{"compound": "NaSrSb", "space_group": "P6_3/mmc, No. 194", "system": "+1% uniaxial strain along [1-100]", "method": "TPSSh", "volume [Å³ per atom]": 32.2}
{"compound": "lithium thiogallate (LiGaS2)", "space_group": "Pmn2_1, No. 31", "method": "SOGGA", "energy relative to the I-42d order [meV/atom]": 93.52}
{"compound": "RbScTe2", "space_group": "R-3m, No. 166", "method": "HSE", "theoretical smallest direct gap [eV]": 2.285, "hole mass (harmonic mean over directions) [m_e]": 0.308}
{"compound": "C38H22", "space_group": "P21/c", "system": "at 2 GPa", "method": "rVV10", "remark": "doubtful: two programs disagree under rVV10", "hole mass (harmonic mean over directions) [m_e]": 2.453}
{"compound": "In3AlSb4", "space_group": "P2/m, No. 10", "method": "PET-MAD-S 1.6 (machine-learned potential)", "remark": "doubtful", "energy relative to the C2/m order with 42% unlike pairs [meV/atom]": 2.117}
{"compound": "3R-Nb2CS2", "method": "rev-vdW-DF2", "density of states within about 0.2 eV of the Fermi level [states/eV per atom]": 0.316}
{"compound": "KRuO3", "space_group": "P2_1/c, No. 14", "system": "+1% biaxial strain in the (001) plane, other dimensions held", "method": "r2SCAN+D3(BJ)-ATM", "largest spin moment on one atom [μB]": 0.482}
{"compound": "Mg2In6N", "space_group": "Fm-3m, No. 225", "method": "HSE", "formation energy [eV per atom]": 0.23}